Simulation summary

Task: estimate the DFT-PBEsol result for Lu₂AlNbO₇ in No. 8.
Answer: Hill shear modulus 45.96 GPa, E_Hill 123.1 GPa, polycrystalline Poisson's ratio ν (Hill average) 0.339, longitudinal sound velocity vl (polycrystalline) 5.498 km s⁻¹ and transverse wave speed cT in a polycrystalline solid 2.714 km s⁻¹

Q: What does rev-vdW-DF2 give for GeSn2Zn3O6 in P4mm (at 3 GPa) (remark: doubtful)?
A: The orientationally averaged effective hole mass (harmonic average) is 0.979 m0.

Task: estimate the DFT-PBEsol result for Sr₈Te₃SeH₈ in No. 12.
Answer: a 11.53 Å, unit-cell parameter b 11.53 Å, c lattice constant 7.008 Å, mass density 4.577 g/cm^3, average nearest-neighbour interatomic distance 2.629 Å and conventional unit cell angle β 114.2 °

Task: estimate the DFT-r2SCAN result for BaRu₂BiP in No. 107.
Answer: E_form -0.6 eV/atom

Q: What does DFT-PBEsol give for V4CuNi3 in Fmm2 (+0.75% biaxial strain in the (001) plane)?
A: The volume per atom is 12 Å³ per atom.

Task: estimate the r2SCAN+SOC result for Ni5Pd in P4/mmm.
Answer: density of electronic states g(E) within roughly 0.2 eV on either side of the Fermi level 1.331 states/eV per atom, largest atomic spin magnetic moment 0.775 μB and maximum magnitude of the site-projected orbital moment 0.055 μB

Task: estimate the DFT-PBEsol result for Ni₂CuIn₅ in No. 44 (at 12 GPa).
Answer: density of electronic states g(E) within roughly 0.2 eV on either side of the Fermi level 0.370 states/eV per atom

Q: What does DFT-HSE06 give for RbIF₆ in No. 166?
A: The threshold energy for strong absorption (10 per micrometer) is 5.109 eV, the R(589 nm) is 5.686 %, the 589 nm refractive index is 1.626, the 589 nm extinction coefficient is 0.000, the 193 nm refractive index is 0.768 and the 193 nm extinction coefficient is 0.009.

Q: What does DFT-PBEsol give for MnCoNi₂ in No. 12?
A: The E_form is 0.1 eV/atom.

Task: estimate the DFT-r2SCAN result for Co₂Pd₂GeSi in No. 99.
Answer: net spin moment 0.4 μ_B/atom

Task: estimate the SOGGA result for RuTiTaO₆ in No. 102.
Answer: volume per atom 11 Å³ per atom

Task: estimate the LAK result for HfZr₂S₆ in No. 164 (remark: doubtful: it includes the strain energy of another functional's geometry).
Answer: E_form -1.5 eV/atom

Q: What does rVV10 give for C₆H₄ClNO₂ in No. 2 (at 4.5 GPa)?
A: The orientationally averaged effective hole mass (harmonic average) is 2.236 m0.

Task: estimate the MACE-MPA-0 (machine-learned potential) result for Co2Pd2GaSb in P-6m2.
Answer: volume per atom 14 Å³ per atom

Q: What does DFT-HSE06 give for Cu3Ag3Sn2Bi2 in Pm?
A: The E_form is 0.1 eV/atom.

Task: estimate the DFT-HSE06 result for Sc₂Te in No. 164 (remark: doubtful: it includes the strain energy of another functional's geometry).
Answer: E_form -0.7 eV/atom

Task: estimate the PET-OMat-S (machine-learned potential) result for PdAg6 in R-3m.
Answer: single-crystal elastic constant C11 154.7 GPa, single-crystal elastic constant C12 77.73 GPa, single-crystal elastic constant C13 55.81 GPa, single-crystal elastic constant C33 175.7 GPa and single-crystal elastic constant C44 16.76 GPa

Task: estimate the rSCAN result for CrNi₂ in No. 69.
Answer: net spin moment 0.2 μ_B/atom

Task: estimate the revTPSS result for MgAu₂Ga in No. 225 (remark: doubtful).
Answer: average Fermi velocity 11.23 10⁵ m/s

Q: What does DFT-PBEsol give for Fe3CoMnNi in P4mm (+0.8% biaxial strain in the (001) plane)?
A: The a is 2.826 Å, the c lattice constant is 8.297 Å, the mass density is 8.523 g/cm^3, the average nearest-neighbour interatomic distance is 2.419 Å, the minimum first-shell distance around Mn is 2.400 Å and the distance from Mn to its farthest first-shell neighbor is 2.437 Å.

Task: estimate the PET-MAD-S 1.6 (machine-learned potential) result for PbGe5Se8 in C2/m (remark: doubtful: it includes the strain energy of another functional's geometry).
Answer: E_form -0.2 eV/atom

Task: estimate the LDA (VWN) result for Mo₂ReS₄Se₂ in No. 156.
Answer: density of electronic states g(E) within roughly 0.2 eV on either side of the Fermi level 0.282 states/eV per atom

Task: estimate the rVV10 result for YHCl₂ in No. 194 (+1% uniaxial strain along [1-100]).
Answer: conduction-band effective mass 0.81 m0

Task: estimate the DFT-HSE06 result for PbSe₃ in No. 11.
Answer: computed VBM–CBM gap 0.5 eV

Task: estimate the MACE-MPA-0 (machine-learned potential) result for Mg2CuInS4 in I-42m.
Answer: volume per atom 23 Å³ per atom

Q: What does DFT-PBEsol give for VCr₂GaO₆ in No. 146 (remark: not the ground state)?
A: The density of electronic states g(E) within roughly 0.2 eV on either side of the Fermi level is 0.417 states/eV per atom, the spin polarisation in the vicinity of the Fermi level is 99.17 % and the largest atomic spin magnetic moment is 2.886 μB.

Q: What does PET-OMat-S (machine-learned potential) give for Pd4AuCuSn2 in Pmmm (-3% biaxial strain in the (001) plane) (remark: without LO-TO splitting)?
A: The highest phonon wavenumber at q = 0 (without LO–TO splitting) is 207 cm-1.

Q: What does TASK give for MgCd₂SSe₂ in No. 8?
A: The orientationally averaged effective hole mass (harmonic average) is 0.541 m0.

Task: estimate the HISS result for Ca₆SnSiNF in No. 216.
Answer: computed VBM–CBM gap 0.9 eV

Q: What does DFT (LDA) give for C₁₂H₁₂N₂Te₂ in No. 2 (at 3 GPa)?
A: The computed minimum direct band gap is 1.086 eV.

Task: estimate the SevenNet-0 (machine-learned potential) result for K₄AuH₃ in No. 69.
Answer: bulk modulus B0 13 GPa

Task: estimate the MS1 result for KYHfTiO₆ in No. 216.
Answer: volume per atom 13 Å³ per atom